Calculated properties

PBEsol+D3(BJ) predicts that Ga substituting for Ge in GeSiC2 (space group P-6m2) (1 in 9) (remark: doubtful: it includes the strain energy of another functional's geometry) has a ΔE_sub of 1.49 eV.

DFT-LDA gives an As-for-Ge substitution (AsGe) (next to 3 Ge and 1 Si) in C2Ge5Si (space group P3m1) (1-in-20 replacement) (remark: doubtful: it includes the strain energy of another functional's geometry) a ΔE_sub of 0.44 eV.

GGA-PBEsol gives a Ti-for-Zr substitution (Ti_Zr) in N2VZr (space group P-3m1) (1 in every 9, with -4.5% equibiaxial strain parallel to (0001) in the ordered crystal's frame) a ΔE_sub of -0.68 eV.

SevenNet-0+D3(BJ) (machine-learned potential) gives a Sb-for-Zr substitution (SbZr) in HfS4Zr (space group P-3m1) (1-in-4 replacement) a ΔE_sub of 3.84 eV.

PET-OMat-S+D3(BJ) (machine-learned potential) gives an In-for-Sn substitution (InSn) in a sheet of S6Sn2Zr (1-in-6 replacement) a ΔE_sub of 0.53 eV.

GGA-PBE predicts that a Ni-for-Li substitution (NiLi) in LiNaNbO6Ta (space group R3) (1-in-4 replacement) (remark: doubtful) has a ΔE_sub of 4.33 eV.

r²SCAN+rVV10 gives Si substituting for As in chalcopyrite ZnGeAs2 (space group I-42d) (under +3% of biaxial strain in the (001) plane, 1 in 16) (remark: doubtful: it includes the strain energy of another functional's geometry) a ΔE_sub of 1.39 eV.

PW91 gives a Zn-for-Mg substitution (ZnMg) in Al3GaMg2O8 (space group C2/m) (1-in-4 replacement) (remark: doubtful: it includes the strain energy of another functional's geometry) a ΔE_sub of 2.87 eV.

GGA-PBEsol predicts that a Na-for-Zr substitution (NaZr) (site 3 of 3) in Hf3SnZr2 (space group Pmm2) (1-in-8 replacement) has a ΔE_sub of 2.04 eV.

SCAN predicts that Hf substituting for Y in AlB2-type YB2 (space group P6/mmm) (1 in 8) (remark: doubtful: it includes the strain energy of another functional's geometry) has a ΔE_sub of -0.87 eV.

PBE+rVV10L gives an In-for-Zr substitution (InZr) (next to 3 S and 3 Se) in SSeZr (space group P1) (1-in-12 replacement) (remark: doubtful: it includes the strain energy of another functional's geometry) a ΔE_sub of 4.04 eV.

r²SCAN+D3(BJ)-ATM predicts that Sr substituting for Th in ThCu2Si2 (space group I4/mmm) (1 in 5) has a ΔE_sub of 0.79 eV.

DFT-LDA predicts that Ge substituting for C in Sr2Sc2CAs2 (space group P-6m2) (1 in 4) (remark: doubtful: it includes the strain energy of another functional's geometry) has a ΔE_sub of -1.64 eV.

GGA-PBE predicts that an In-for-Sn substitution (InSn) in C5Si4Sn (space group P3m1) (1-in-4 replacement) (remark: doubtful: it includes the strain energy of another functional's geometry) has a ΔE_sub of 0.66 eV.

r²SCAN+rVV10 gives a Ni-for-Li substitution (NiLi) (3-fold site) in CaLiSn (space group P-6m2) (1-in-12 replacement) a ΔE_sub of 1.33 eV.

GGA-PBE gives a Ge-for-Al substitution (GeAl) in Al2InO6Sc (space group P-3m1) (1-in-6 replacement) (remark: doubtful: it includes the strain energy of another functional's geometry) a ΔE_sub of 5.34 eV.

SevenNet-l3i5 (machine-learned potential) gives a Sb-for-Pb substitution (SbPb) in B1 PbTe (1-in-16 replacement) a ΔE_sub of 0.85 eV.

PET-OMat-S (machine-learned potential) gives a Br-for-Te substitution (BrTe) (site 2 of 2) in Cd5S2SeTe2 (space group Cm) (1-in-6 replacement) a ΔE_sub of -0.39 eV.

rVV10 gives a Sc-for-Mo substitution (ScMo) in MoSe3TaTe (space group P3m1) (1-in-4 replacement) a ΔE_sub of -0.59 eV.

r²SCAN gives a Sb-for-Ge substitution (SbGe) (site 3 of 5) in Ge5N8Si (space group Pm) (1-in-10 replacement) (remark: doubtful: it includes the strain energy of another functional's geometry) a ΔE_sub of 3.80 eV.

LAK predicts that C substituting for N in CaN2 (space group I4/mmm) (1 in 16) (remark: doubtful: it includes the strain energy of another functional's geometry) has a ΔE_sub of -0.06 eV.

PBE+D3(BJ) gives a N-for-S substitution (NS) (next to 2 Pt and 1 Ta) in Pt3S2Se6Ta (space group Pm) (1-in-6 replacement) (remark: doubtful) a ΔE_sub of 1.90 eV.

MACE-MPA-0 (machine-learned potential) gives a Se-for-Cl substitution (SeCl) (site 2 of 4) in Cl4FeK (space group P2_1/c) (1-in-16 replacement) a ΔE_sub of 2.11 eV.

PET-MAD-S 1.6 (machine-learned potential) gives Ge substituting for In in 2H-AgInO2 (space group P63/mmc) (1 in 8) a ΔE_sub of 0.56 eV.